Simulation summary

* CoNi2 (P-3m1), (0001) surface, 18.0 Å film: SevenNet-0 (machine-learned potential) E_surf 1.6 J/m^2
* Ni2Cu (11-20) surface (P-3m1, trigonal), 5.0-Å-thick slab: DFT-LDA (remark: doubtful: it includes the strain energy of another functional's geometry) E_surf 3.1 J/m^2
* YAlN2 (11-20) surface (R3m, rhombohedral), 3.4-Å-thick slab: DFT-LDA (remark: doubtful: it includes the strain energy of another functional's geometry) E_surf 1.1 J/m^2
* ZrTiGe2Si2 (F222), (110) surface, 4.4 Å film: PET-OMAD-S (machine-learned potential) E_surf 1.4 J/m^2